We ran r²SCAN ΔSCF on r²SCAN+rVV10 geometries on a surface Ir atom (bonded to 9 Ir, and to 2 C of the adsorbate; 0.2 Å above the adsorbate-free surface's top heavy atom) beside intact adsorbed (1,3-cyclohexadiene)(methylcyclopentadienyl)iridium on bare Ir(111) (coverage 0.98 per nm²) (remark: its lab check passed, but had no case like this; partly dissociated, with a bond stretched by over 18%) and found that its Ir 4f7/2 core-level binding energy relative to E_F (calibrated against one experimental peak) is 60.65 eV, its Ir 4f7/2 binding energy shift relative to the substrate peak is -0.16 eV, its initial-state Ir 4f7/2 chemical shift referenced to the substrate signal is -0.35 eV and its final-state relaxation term in BE(Ir 4f7/2) − BE(substrate Ir 4f7/2) is 0.19 eV.